Simulation summary

Formula	Symmetry	System	Method	Average As 3d5/2 screening shift [eV]
tetragonal Lu₃MgAs₃Te	P4/nmm	element: As	DFT-r2SCAN	0.39